Calculated properties

At the HSE06+D3(BJ) level, the H interstitial near the amorphous HfO2/monolayer WSe2 interface (depth 0.3 Å in 1L-WSe2 (from interface 1), 1 O neighbours at q = +1, 1 Hf neighbours at q = -1) (remark: one site in one model) shows a length of the H atom's shortest bond, to O (charge state +1) of 0.965 Å.

According to DFT-HSE06, V_O with added H near the a-HfO2/a-Al2O3 interface (0.1 Å from interface 1 on the amorphous Al2O3 side) (remark: one site in one model; the passivant doesn't stay bonded at the defect) has a length of the H atom's shortest bond, to O (charge state +2) of 0.987 Å, an intrinsic atomic orbital (IAO) charge of the H atom (charge state +2) of 0.36 e and a largest Hirshfeld spin of one atom, on Hf (charge state +2) of 0.29 μB.